compound & symmetry & method & ΔE$_f$ [eV atom⁻¹] \\
\hline
PbSb2O6-type MnSb$_2$O$_6$ & - & r²SCAN+rVV10 & -1.71 \\
CoCuF$_6$ & R$\bar{3}$ & r2SCAN meta-GGA & -1.91 \\
FeCs$_4$Se$_2$I$_2$ & Immm & r²SCAN+rVV10 & -1.36 \\
CrAg$_2$Cs$_2$S$_4$ & Fddd & r²SCAN+rVV10 & -0.84 \\
LuMn6GaGe5 & P-6m2 & r2SCAN meta-GGA & -0.28 \\
V$_5$O$_8$ & P$\bar{1}$ & r²SCAN+U & -2.50 \\
TcTiNi$_2$O$_6$ & R$\bar{3}$ & r²SCAN+rVV10 & -2.01 \\
TlGeCl$_3$ & P6$_3$ & r2SCAN meta-GGA & -1.02 \\